DFT results

Formula; Space group; Functional; Mean Bader charge (La) [e]; Mean Bader charge (Te) [e]; Mean Bader charge (S) [e]
La₂STe₂; #72; r2SCAN+rVV10; 1.82; -1.20; -1.24